DFT results

HSE06 run on ScCrPoO6 (No. 163) finished: theoretical minimum vertical gap between the valence and conduction bands = 1.69 eV, theoretical E_gap with SO coupling = 1.68 eV
HSE06 run on Ca4GeN4 (P21/c) finished: theoretical minimum vertical gap between the valence and conduction bands = 2.46 eV, theoretical E_gap with SO coupling = 2.46 eV
HSE06 run on SnGe6Se8 (No. 148) finished: theoretical minimum vertical gap between the valence and conduction bands = 0.95 eV, theoretical E_gap with SO coupling = 0.86 eV, theoretical SOC-corrected minimum direct gap = 0.94 eV
HSE06 run on Ba5Ru2O10 (No. 20) finished: theoretical minimum vertical gap between the valence and conduction bands = 2.62 eV
r²SCAN+rVV10 run on Tl2AgMgBr5 (No. 36) finished: theoretical minimum vertical gap between the valence and conduction bands = 3.13 eV, theoretical E_gap with SO coupling = 2.31 eV
HSE06 run on RbAlThS4 (P21/m) finished: theoretical minimum vertical gap between the valence and conduction bands = 3.36 eV, theoretical E_gap with SO coupling = 3.11 eV, theoretical SOC-corrected minimum direct gap = 3.36 eV
HSE06 run on Pb8Zn(BO3)6 (No. 148) finished: theoretical minimum vertical gap between the valence and conduction bands = 4.19 eV, theoretical E_gap with SO coupling = 3.89 eV, theoretical SOC-corrected minimum direct gap = 4.06 eV
HSE06 run on Na2TbInCl6 (No. 146) (remark: 4f levels left out) finished: theoretical minimum vertical gap between the valence and conduction bands = 4.60 eV
HSE06 run on NiThF6 (No. 225) finished: theoretical minimum vertical gap between the valence and conduction bands = 6.66 eV, theoretical E_gap with SO coupling = 6.62 eV
r2SCAN run on Cs2(UO2)2(SO4)3 (P-421m) finished: theoretical minimum vertical gap between the valence and conduction bands = 2.49 eV, theoretical E_gap with SO coupling = 2.24 eV
HSE06 run on trigonal Te (P3121) finished: theoretical minimum vertical gap between the valence and conduction bands = 0.64 eV, theoretical E_gap with SO coupling = 0.38 eV, theoretical SOC-corrected minimum direct gap = 0.38 eV; vs measured: band gap = 0.34 eV (300 K), band gap = 0.34 eV (crystalline Te)
HSE06 run on (H3O)PF6 (No. 2) finished: theoretical minimum vertical gap between the valence and conduction bands = 9.83 eV, theoretical E_gap with SO coupling = 9.80 eV
HSE06 run on C18H20Br2N4O6 (No. 2) finished: theoretical minimum vertical gap between the valence and conduction bands = 4.21 eV, theoretical E_gap with SO coupling = 4.18 eV
HSE06 run on C14H14ClNO6 (No. 2) finished: theoretical minimum vertical gap between the valence and conduction bands = 3.82 eV, theoretical E_gap with SO coupling = 3.79 eV
HSE06 run on Cs3Bi(AsO4)2 (No. 164) finished: theoretical minimum vertical gap between the valence and conduction bands = 4.55 eV, theoretical E_gap with SO coupling = 3.56 eV, theoretical SOC-corrected minimum direct gap = 4.07 eV
HSE06 run on KNa2YCl6 (No. 146) finished: theoretical minimum vertical gap between the valence and conduction bands = 6.84 eV, theoretical E_gap with SO coupling = 6.81 eV